{"compound": "single Ag atom on freestanding pristine monolayer 1T-TiS₂", "method": "HSE06+rVV10 on r2SCAN+rVV10 geometries", "remark": "not checked against measurements", "ΔE‡ for passage through the sheet, relative to the landing site [eV]": 2.85}
{"compound": "hydroxylated α-Al2O3(0001), with 15.3 bridging OH per nm²", "system": "reaction Ru(chd)(CO)3 → Ru(chd)(CO)2* + CO (neutral ligand's displacement; chd = 1,3-cyclohexadiene), 1.37 nm² cell", "method": "transition-state theory on r2SCAN+rVV10", "remark": "not checked against measurements; a higher saddle may lie on the way; a lower path may exist; the saddle may be that of another motion", "log10(k/s⁻¹) from the adsorbed state at 100 °C": -12.4, "log10(k/s⁻¹) from the adsorbed state at 200 °C": -6.9, "log10(k/s⁻¹) from the adsorbed state at 300 °C": -3.3, "log10(k/s⁻¹) from the adsorbed state at 400 °C": -0.8}
{"compound": "gas-phase reaction TaEt5 + HF → TaEt4F + C2H6", "method": "ωB97M-V//PBE0-D3(BJ)", "remark": "not checked against measurements; the reactants first form a complex; the barrier from the reactants' complex may be much higher", "enthalpy of activation, ΔH‡, at T = 298 K for a single step, with separated reactants as the zero of enthalpy [kJ mol⁻¹]": -11.9, "Gibbs free energy of activation at 298 K and 1 bar (one step, relative to separated reactants) [kJ mol⁻¹]": 34, "Gibbs free energy of activation at 500 K and 1 bar (one step, relative to separated reactants) [kJ mol⁻¹]": 66, "Gibbs free energy of activation at 700 K and 1 bar (one step, relative to separated reactants) [kJ mol⁻¹]": 98}
{"compound": "interstitial B at the coincidence interface of B20 CoSi(001) with Ti-terminated TiN(111)", "system": "one solute atom per 1.15 nm², matched at 6:15 surface cells, rotated by 0°, TiN strained by 1.5% and -2.4%", "method": "r²SCAN", "remark": "this method missed its lab check; an idealized interface, with no sites tried inside the TiN; the host has moments that may be an artifact; the interface was relaxed in a higher electronic state; the conductor would break within itself first", "Rice-Wang change in work of separation per solute atom, solute on the TiN fracture surface (negative if embrittling) [eV]": 0.64, "W_sep(segregated) − W_sep(clean) per unit area, solute on the TiN fracture surface [J/m2]": 0.09}
{"compound": "SiO₂ on (001) silicon (model 2)", "system": "O atom (bonded to 2 Si at 1.61 to 1.62 Å with an angle of 170°; 2.3 Å from the defect's centre; 2.1 Å into the amorphous SiO2 from the interface) at an O vacancy (charge 0; 0.2 Å into the amorphous SiO2 from the interface) in a stack", "method": "HSE06 ΔSCF", "remark": "atoms' shifts narrowly missed their lab check; one small model of the interface", "O 1s BE shift vs. the same atom without the defect [eV]": -0.27}
{"compound": "MoO₂Cl₂* → MoO₂Cl* + Cl* on Mo(110) already carrying 10.7 × 10¹⁴ Si adatoms/cm²", "system": "1.12 nm² surface supercell", "method": "rev-vdW-DF2", "stretched Mo-Cl bond length in the TS geometry (bond breaking) [Å]": 3.19, "ν‡ (magnitude of the imaginary frequency, fixed slab) [cm⁻¹]": 46, "net Bader charge of the adsorbate at the transition state [e]": -1.51, "ZPE(TS) − ZPE(reactant state) [eV]": -0.01}
{"compound": "4H-carborundum", "space_group": "P6₃mc", "system": "Nb incorporated on the Si sublattice (Nb_Si), site 2a, first coordination shell 4 × C, average site–C distance 1.88 Å", "method": "r2SCAN with HSE06 band edges", "maximum stable charge state [e]": 1, "lowest charge state that is stable [e]": -1}
{"compound": "interstitial chlorine in amorphous InGaZnO₄ quenched at 3 K/ps", "system": "at a site hosting a chloride anion at q = -1, Cl coordinated to Zn (2.41 Å) and In (2.58 Å), EF = EC, ½Cl₂ reference", "method": "HISS", "remark": "a learned potential made the glass; not checked against measurements; one site in one model", "E_f (q = -1) [eV]": -0.40}
{"compound": "the reaction 3 RhCl(PF3)2(g) + 11/2 SiH4(g) → Rh3Si4(s) + 6 PF3(g) + 3/2 SiCl2(g) + 11 H2(g)", "method": "ωB97M(2) with measured sublimation enthalpies and rev-vdW-DF2's formation energy of the solid", "remark": "the same calculation in ωB97M-V missed its lab check", "reaction enthalpy ΔH at T = 298 K [eV]": -6.30}
{"compound": "clean In₂O₃(111) (bixbyite, space group Ia-3)", "system": "S atom (in C2H5S; bonded to C, and to 2 In of the surface) of reacted EtSH (split into C2H5S (on In) and H (on O)), coverage = 0.56/nm2", "method": "PBEsol ΔSCF on r2SCAN+rVV10 geometries", "remark": "its lab check passed, but had no case like this; other products may be lower", "S 2p3/2 XPS binding energy referred to the vacuum level of the surface before adsorption and calibrated to a single measured peak [eV]": 167.17}
{"compound": "Ir(C₂H₄)Cl₂ on Ir(111)", "method": "rev-vdW-DF2", "remark": "some starts fell apart, so it may be short-lived", "nearest-neighbour distance from adsorbate Ir to surface Ir [Å]": 2.63, "shortest Cl-Ir distance (adsorbate Cl, surface Ir) [Å]": 2.39, "d_Ir–C of the adsorbed species [Å]": 2.16, "d_C–H of the adsorbed species [Å]": 1.09, "intra-adsorbate C–C bond length [Å]": 1.42, "longest iridium-chlorine bond length in the adsorbate [Å]": 2.32}
{"compound": "reaction 21/4 RhSi(s) + RhF6(g) → 5/4 Rh5Si3(s) + 3/2 SiF4(g)", "method": "rev-vdW-DF2", "remark": "this method missed its lab check, putting depositions too far uphill", "electronic reaction energy ΔEr [eV]": -13.65, "ΔG_rxn (200 °C, each gas at 1 bar) [eV]": -14.09, "ΔG_rxn (300 °C, each gas at 1 bar) [eV]": -14.18, "ΔG_rxn (400 °C, each gas at 1 bar) [eV]": -14.28}
{"compound": "gaseous MoOCl(OEt)", "system": "name: chloro(ethoxo)oxomolybdenum", "method": "ωB97X-D3(BJ)", "shortest center-to-ligand Mo-O distance [Å]": 1.655, "longest centre–ligand distance r_max(Mo–O) [Å]": 1.868, "Mo-Cl internuclear distance [Å]": 2.289, "smallest Cl–Mo–O bond angle [°]": 115, "widest angle at molybdenum between Mo–Cl and Mo–O bonds [°]": 117, "O–Mo–O angle [°]": 128}
{"compound": "Al(CH3CH(CH2)CH3)2(hfac) adsorbed on Al-terminated θ-CuAl2(001)", "system": "hfac: hexafluoroacetylacetonate", "method": "detailed balance with unit sticking on r2SCAN+rVV10//rev-vdW-DF2", "remark": "the same calculation in rev-vdW-DF2 missed its lab check on binding energies", "log10(kd/s⁻¹) for desorption at 200 °C": -8.7, "log10(kd/s⁻¹) for desorption at 300 °C": -3.6, "log10(kd/s⁻¹) for desorption at 400 °C": -0.1}
{"compound": "(2×1)-reconstructed Si(100) surface with one Si–NH₂ and one Si–H per dimer, all Si–NH₂ on the same side of the row", "system": "C atom (bonded to H and 2 C; one of 3 alike) of intact adsorbed MgCp2, coverage = 0.85/nm2", "method": "r2SCAN ΔSCF on r2SCAN+rVV10 geometries", "remark": "its lab check passed, but had no case like this; partly dissociated, with a bond stretched by over 18%", "C 1s XPS binding energy referred to the vacuum level of the surface before adsorption and calibrated to a single measured peak [eV]": 287.13}
{"compound": "amorphous SiO2 with 4.1 OH per nm², carrying the product of Mo(CO)6 → Mo(CO)5* + CO", "system": "reaction Mo(CO)5* + H2 → Mo(CO)5(H2) (which leaves the surface), 1.45 nm² cell, gas at 10 Pa", "method": "transition-state theory on r2SCAN+rVV10", "remark": "not checked against measurements; one patch of a glass that a learned potential made; the slab has a lower form", "log10 of the net rate per site in s⁻¹ at 150 °C, ignoring competing reactions": -1.0, "log10 of the net rate per site in s⁻¹ at 250 °C, ignoring competing reactions": 0.2, "log10 of the net rate per site in s⁻¹ at 350 °C, ignoring competing reactions": 0.9, "log10 of the net rate per site in s⁻¹ at 450 °C, ignoring competing reactions": 1.4}